Al3Cu2 [P-3m1], sheared by +2.4% between the [11-20] and [0001] axes by PET-OMat-S (machine-learned potential) => lowest optical phonon at the zone centre (negative if imaginary) 117.3 cm⁻¹